Calculated properties

| Compound | Case | Method | Remark | Share of the conduction band minimum on layer 1 from the bottom [%] | Share of the conduction band minimum on layer 2 from the bottom [%] | Share of the conduction band minimum on layer 3 from the bottom [%] | Share of the conduction band minimum on layer 4 from the bottom [%] |
|---|---|---|---|---|---|---|---|
| 4-layer stack of BN in Ab Ba Ac Ca stacking | sites lettered from the bottom, anions in capitals | r²SCAN+rVV10 | not checked against measurements | 5 | 24 | 45 | 26 |
| 4-layer stack of InSe in AbbA BaaB AccA CaaC stacking | sites lettered from the bottom, anions in capitals | r²SCAN+rVV10 | not checked against measurements | 19 | 30 | 31 | 20 |
| AbA-BcB-CaC-BcB stacked 4L WSe2 | sites lettered from the bottom, anions in capitals | HSE06 on r²SCAN+rVV10 geometries | not checked against measurements | 24 | 38 | 26 | 12 |